{"compound": "ScRh2NiB", "space_group": "P4/mmm", "method": "r2SCAN+rVV10", "N(E) within ~0.4 eV of EF [states/eV per atom]": 0.148}
{"compound": "Zr6CoIn2 intermetallic", "space_group": "P-62m", "method": "DFT-HSE06", "N(E) within ~0.4 eV of EF [states/eV per atom]": 0.875}
{"compound": "Mg5AuZn2", "space_group": "Fmmm", "system": "neutral Mg vacancy (6-fold site), 32-atom cell", "method": "DFT-PBEsol", "N(E) within ~0.4 eV of EF [states/eV per atom]": 0.326}
{"compound": "MgScPtCu", "space_group": "F-43m", "system": "Pd substituting for Pt, 1 in 8", "method": "DFT-HSE06", "N(E) within ~0.4 eV of EF [states/eV per atom]": 0.474}